Relaxed structures from a DFT study of Nb at the Σ5 (310)[001] symmetric tilt grain boundary in fcc Cu

They can include metastable forms and reference structures, such as a clean host or a free molecule. Learned potentials proposed many of the starting structures, and made any amorphous part.

A slab (Cu159Nb, net moment 2.1 μB), relaxed in r2SCAN with the first 24 atoms held:
160
Lattice="7.1513 5.6536 0 -7.1513 5.6536 0 0 0 35.08" pbc="T T F"
Cu -0.896 1.426 16.55
Cu -4.472 7.081 16.55
Cu -0.896 7.08 16.55
Cu 2.679 7.08 16.55
Cu -2.684 3.153 16.962
Cu 0.891 3.153 16.962
Cu -2.684 8.807 16.962
Cu 0.891 8.807 16.962
Cu 0.891 0.918 18.105
Cu -4.472 4.739 18.09
Cu -0.896 4.739 18.09
Cu 2.679 4.74 18.09
Cu -2.684 6.572 18.105
Cu 0.891 6.572 18.105
Cu 4.467 6.572 18.105
Cu -0.896 10.393 18.09
Cu -2.684 3.146 19.253
Cu 0.891 3.147 19.253
Cu -2.684 8.8 19.253
Cu 0.891 8.8 19.253
Cu -0.896 1.416 19.671
Cu -4.472 7.071 19.671
Cu -0.896 7.07 19.671
Cu 2.679 7.07 19.671
Cu -4.518 4.794 6.438
Cu -0.843 4.794 6.441
Cu 2.638 4.873 6.486
Cu -0.846 10.527 6.485
Nb -2.681 6.651 6.763
Cu 0.941 0.876 6.965
Cu 0.852 6.53 6.967
Cu 4.472 6.502 6.992
Cu -0.887 2.532 7.473
Cu 2.588 2.624 7.498
Cu 2.679 8.186 7.472
Cu -0.797 8.277 7.496
Cu -2.681 4.225 7.957
Cu 4.472 4.196 7.958
Cu 0.861 4.261 8.057
Cu 0.931 9.914 8.056
Cu -4.445 5.989 8.626
Cu -0.915 5.991 8.626
Cu 2.678 5.973 8.626
Cu 6.266 5.971 8.626
Cu 0.88 2.019 9.201
Cu -2.681 7.692 9.186
Cu 0.91 7.675 9.201
Cu 4.473 7.664 9.187
Cu -4.455 3.7 9.746
Cu -0.906 3.702 9.747
Cu 2.682 3.719 9.767
Cu -0.891 9.371 9.765
Cu -6.253 5.392 10.322
Cu -2.681 5.392 10.29
Cu 0.893 5.394 10.322
Cu 4.472 5.382 10.301
Cu -0.897 1.429 10.885
Cu -4.469 7.095 10.884
Cu -0.892 7.094 10.884
Cu 2.69 7.082 10.884
Cu -2.681 3.131 11.449
Cu 0.888 3.135 11.456
Cu -2.681 8.786 11.465
Cu 0.901 8.786 11.455
Cu -4.463 4.828 12.012
Cu -0.9 4.829 12.012
Cu 2.687 4.827 12.026
Cu -0.898 10.48 12.026
Cu 0.896 0.864 12.576
Cu -2.682 6.516 12.572
Cu 0.893 6.517 12.577
Cu 4.47 6.514 12.579
Cu -0.897 2.564 13.145
Cu 2.679 2.564 13.145
Cu -0.892 8.219 13.145
Cu 2.684 8.217 13.145
Cu -2.683 4.261 13.719
Cu 0.889 4.263 13.719
Cu 4.468 4.262 13.73
Cu 0.897 9.916 13.717
Cu -4.47 5.955 14.283
Cu -0.897 5.955 14.283
Cu 2.678 5.954 14.285
Cu 6.258 5.954 14.284
Cu 0.892 1.977 14.823
Cu -2.684 7.63 14.822
Cu 0.893 7.631 14.823
Cu 4.468 7.63 14.825
Cu -4.471 3.719 15.404
Cu -0.897 3.718 15.404
Cu 2.678 3.718 15.405
Cu -0.894 9.371 15.405
Cu -6.258 5.379 16.007
Cu -2.684 5.38 16.007
Cu 0.891 5.379 16.007
Cu 4.468 5.38 16.007
Cu -6.26 5.373 20.199
Cu -2.685 5.373 20.2
Cu 0.891 5.373 20.2
Cu 4.467 5.373 20.2
Cu -4.472 3.713 20.801
Cu -0.897 3.713 20.802
Cu 2.679 3.714 20.801
Cu -0.897 9.367 20.802
Cu 0.892 1.97 21.392
Cu -2.683 7.624 21.393
Cu 0.892 7.624 21.393
Cu 4.468 7.623 21.392
Cu -4.47 5.945 21.932
Cu -0.894 5.945 21.932
Cu 2.682 5.945 21.932
Cu 6.257 5.945 21.932
Cu -2.682 4.256 22.488
Cu 0.894 4.256 22.488
Cu 4.47 4.256 22.489
Cu 0.894 9.909 22.488
Cu -0.894 2.56 23.067
Cu 2.682 2.561 23.066
Cu -0.894 8.214 23.067
Cu 2.682 8.214 23.067
Cu 0.894 0.86 23.637
Cu -2.682 6.513 23.637
Cu 0.893 6.513 23.637
Cu 4.469 6.513 23.637
Cu -4.47 4.823 24.196
Cu -0.895 4.822 24.196
Cu 2.681 4.822 24.195
Cu -0.894 10.476 24.195
Cu -2.682 3.127 24.762
Cu 0.893 3.128 24.762
Cu -2.682 8.781 24.762
Cu 0.894 8.781 24.762
Cu -0.894 1.441 25.333
Cu -4.469 7.095 25.332
Cu -0.894 7.095 25.333
Cu 2.682 7.095 25.333
Cu -6.257 5.413 25.892
Cu -2.682 5.412 25.892
Cu 0.894 5.413 25.892
Cu 4.47 5.413 25.892
Cu -4.468 3.713 26.442
Cu -0.892 3.713 26.442
Cu 2.683 3.713 26.442
Cu -0.892 9.367 26.442
Cu 0.896 1.959 27.067
Cu -2.679 7.612 27.067
Cu 0.897 7.612 27.067
Cu 4.472 7.612 27.067
Cu -4.468 5.945 27.606
Cu -0.892 5.945 27.607
Cu 2.684 5.945 27.607
Cu 6.259 5.945 27.607
Cu -2.679 4.257 28.079
Cu 0.896 4.257 28.079
Cu 4.472 4.257 28.079
Cu 0.896 9.91 28.079
Cu -0.892 2.605 28.581
Cu 2.685 2.604 28.58
Cu -0.892 8.258 28.58
Cu 2.684 8.258 28.581
